DFT results

compound  space group  method  Hill-averaged shear modulus G$_H$ [GPa]  Young's modulus (Voigt–Reuss–Hill average) [GPa]  Voigt-Reuss-Hill Poisson ratio ν$_{VRH}$  polycrystalline longitudinal sound velocity [km/s]  transverse wave speed c$_T$ in a polycrystalline solid [km/s]  Debye temperature Θ$_D$ from the average sound velocity [K]  experimental value
cadmium sulfide  Cmc2$_1$, No. 36  GGA-PBEsol  17.12  46.96  0.372  4.169  1.884  216.7  CdS (P63mc): Young's modulus 42 GPa, transverse speed of sound 1.8 km/s (300 K); CdS (hexagonal, P63mc): shear modulus 15 GPa (polycrystal, 293 K), Poisson's ratio 0.38 (polycrystal, 293 K); CdS (wurtzite, P63mc): longitudinal speed of sound 4.24 km/s, Debye temperature 215 K (calorimetric, low-temperature limit)
Cu$_2$GeHgSSeTe$_2$  Cm, No. 8  PET-OMat-S (machine-learned potential)  19.63  52.12  0.327  3.520  1.784  201.5  -